{"formula": "ordered Cd0.6Hg0.4S0.8Se0.2", "sg": "I-4m2, #119", "xc": "DFT-LDA", "remark": "doubtful: the gap is so narrow that the bands may be inverted", "effective mass of electrons [m0]": 0.04}
{"formula": "BeSnPAs", "sg": "Cc", "xc": "DFT-LDA", "remark": "doubtful: it includes the strain energy of another functional's geometry", "formation energy [eV atom⁻¹]": -0.2}